First-principles data

At the r2SCAN+rVV10 level, Cs2SnSe2S [C2/m] shows an electrons per atom (filled shells, Cs 5p) of 6.0, a band centre from the valence band top (filled shells, Cs 5p) of -7.55 eV, an electrons per atom (filled shells, Sn 5s) of 1.2, a band centre from the valence band top (filled shells, Sn 5s) of -7.62 eV, an electrons per atom (filled shells, Sn 5p) of 2.1 and an electrons per atom (filled shells, Se 4p) of 4.9.
According to r2SCAN+rVV10, Na2ZrSnSe4 [P2/m] has a states at Fermi level with spin-orbit coupling of 0.08 per eV per atom.